- VMo4Sn (Cmmm): mBEEF (remark: doubtful: it includes the strain energy of another functional's geometry) mixing energy relative to Mo₅Sn and V₅Sn in the Cmmm structure -32.82 meV atom⁻¹